Calculated properties

SrMgSn (space group Pnma, orthorhombic), (001)-oriented surface, film thickness 13.1 Å by r²SCAN → mean distance to the nearest neighbour 3.051 Å, distance between the film's outermost nuclei 12.16 Å, shortest distance between two atoms 2.825 Å
V2CrCo (space group P4/mmm, tetragonal), (110)-oriented surface, film thickness 6.1 Å by r²SCAN (remark: doubtful) → mean distance to the nearest neighbour 2.445 Å, distance between the film's outermost nuclei 4.255 Å, shortest distance between two atoms 2.344 Å
Cd4ZnS4Se (space group Imm2, orthorhombic), (010)-oriented surface, film thickness 8.1 Å by HSE → mean distance to the nearest neighbour 2.450 Å, distance between the film's outermost nuclei 6.770 Å, shortest distance between two atoms 2.304 Å
WMo3C4 (space group Pmn2_1, orthorhombic), (100)-oriented surface, film thickness 4.3 Å by r²SCAN → mean distance to the nearest neighbour 2.070 Å, distance between the film's outermost nuclei 2.705 Å, shortest distance between two atoms 2.027 Å